DFT results

At the PBE0-D3(BJ) on r²SCAN+rVV10 geometries level, the reaction Hf-O + H2 → Hf-H + H-O of one molecule with one Hf-O bond in amorphous HfO2 (at one 1.91 Å bond picked for a low product, with the attacked Hf bonded to 6 O, and the leaving O to 2 Hf at an angle of 140° to the bond) (remark: a learned potential made the glass; the attacked bond doesn't fully break) shows a computed gap of the cell at Γ (at the transition state) of 5.73 eV and a computed gap of the cell at Γ (in the product) of 5.84 eV.
According to PBE0-D3(BJ) on r²SCAN+rVV10 geometries, the reaction Si-O + NH3 → Si-NH2 + H-O of one molecule with one Si-O bond in SiO2 glass (at one 1.63 Å bond picked as typical, with the attacked Si bonded to 4 O, and the leaving O to 2 Si at an angle of 125° to the bond) (remark: a learned potential made the glass) has a computed gap of the cell at Γ (before the molecule comes) of 8.25 eV, a computed gap of the cell at Γ (with the molecule beside it, before it reacts) of 6.45 eV, a computed gap of the cell at Γ (at the transition state) of 6.71 eV and a computed gap of the cell at Γ (in the product) of 7.87 eV.
At the PBE0-D3(BJ) on r²SCAN+rVV10 geometries level, the reaction Al-N + HF → Al-F + H-N of one molecule with one Al-N bond in AlN glass (at one 2.04 Å bond picked for a low transition state, with the attacked Al bonded to 4 N, and the leaving N to 4 Al at angles of 87°, 114° and 116° to the bond) (remark: a learned potential made the glass) shows a computed gap of the cell at Γ (before the molecule comes) of 4.21 eV.
At the PBE0-D3(BJ) on r²SCAN+rVV10 geometries level, the reaction Zr-O + H2 → Zr-H + H-O of one molecule with one Zr-O bond in amorphous ZrO2 (at one 2.01 Å bond picked for a low transition state, with the attacked Zr bonded to 7 O, and the leaving O to 2 Zr at an angle of 150° to the bond) (remark: a learned potential made the glass; the attacked bond doesn't fully break) shows a computed gap of the cell at Γ (at the transition state) of 5.43 eV and a computed gap of the cell at Γ (in the product) of 5.22 eV.